[PET-OMAD-S (machine-learned potential)] orthorhombic Cu₂GeSe₃ (remark: without LO-TO splitting): highest-frequency Γ mode without LO–TO splitting = 260 cm-1
[PET-OMat-S (machine-learned potential)] AlB₂PAs₂ (Imm2, orthorhombic): lowest zone-center optical phonon frequency (negative if imaginary) = 163.8 cm-1, lattice thermal conductivity at 300 K, averaged over x, y and z = 96.08 W/m·K, average κL at 300 K (isotopically pure) = 97.05 W/m·K